DFT results

Q: What does LAK on r2SCAN geometries give for a Ga atom (bonded to 4 O at 1.82 to 1.88 Å) in amorphous InGaZnO4 (defect-free, melt-quenched sample 2) (remark: such values missed their lab check; a learned potential made the glass)?
A: The ⁷¹Ga C_Q is 16.0 MHz.